Te2 Zr3 (space group I4/mmm) was studied in optPBE-vdW (remark: without LO-TO splitting), where its highest phonon wavenumber at q = 0 (without LO–TO splitting) equals 209 cm⁻¹.
Au2 Bi1 In1 (space group Pm) (under an applied pressure of 4 GPa) was studied in HSE06 hybrid DFT (remark: doubtful: it relaxed to a cell whose proportions differ from the given one's by over 8%), where its computed energy gap equals 0.00 eV.
zinc-blende AlSb was studied in DFT (PBEsol), where its lattice thermal conductivity at 300 K, averaged over x, y and z equals 39.64 W/m-K and its mean phonon thermal conductivity κph at 300 K, excluding phonon-isotope scattering equals 40.44 W/m-K. As measured, it has a thermal conductivity of 0.56 W/(cm K) (zincblende, 300 K).
Hf1 Se3 (space group P2₁/m) (+1.5% [100]/[010] shear strain) was studied in rVV10 (remark: doubtful: the gap is so narrow that the bands may be crossed or inverted), where its computed smallest direct gap equals 0.441 eV.